Al diffusion along the Σ5 (001) twist grain boundary in bcc Mo; r2SCAN (remark: this method missed its lab check); energy penalty for substitutional occupancy by Al relative to its most stable state there 0.00 eV; energy of the Al–vacancy complex on Mo sites above the most stable Al configuration there 1.37 eV; ΔE of the Al interstitial or interstitialcy vs. the most stable Al configuration there 1.47 eV